Simulation summary

| compound | symmetry | method | average distance between Ag and its 6 nearest neighbours [Å] | average distance between Na and its 6 nearest neighbours [Å] |
|---|---|---|---|---|
| Na2Ag2Sb4Se7S | Cm | GGA-PBEsol | 2.849 | 2.902 |